DFT results

According to G0W0 from r2SCAN (with r2SCAN's spin-orbit coupling added), orthorhombic W3TeSe5 (space group #36) has a calculated spin-orbit-corrected G0W0 minimum direct gap of 1.54 eV and a calculated G0W0+SOC direct–fundamental gap difference of 0.28 eV. According to DFT (r2SCAN), rhombohedral Ti5Si (space group #155) has a mass per unit volume of 4.58 g/cc, an energy relative to competing phases of 53 meV per atom, an E_coh of 4.99 eV per atom and a N(E_F) of 0.73 per eV per atom. According to r2SCAN+rVV10, Sr5Nb2O10 (space group P21) has a calculated energy gap of 3.34 eV. At the hybrid DFT (HSE06) level, orthorhombic Sr4Bi6O13 (space group #38) shows a calculated energy gap including spin-orbit interaction of 3.05 eV, a mass per unit volume of 7.21 g/cc and an energy relative to competing phases of 20 meV per atom. According to DFT (r2SCAN), orthorhombic ZnAlCrS4 (space group #74) has an atomic volume of 17.9 Å3/atom. At the DFT (r2SCAN) level, Ti8Ta4PtAu11C8 (space group R-3m) shows a ΔE_f of -0.64 eV per atom. At the r2SCAN+rVV10 level, SnGeO3 (space group R-3) (remark: no self-trapped carrier was found) shows an E_ST (hole) of 0.00 eV. At the DFT (r2SCAN) level, tetragonal RbBaTa2Nb3O9 (space group #99) shows an atomic volume of 13.2 Å3/atom.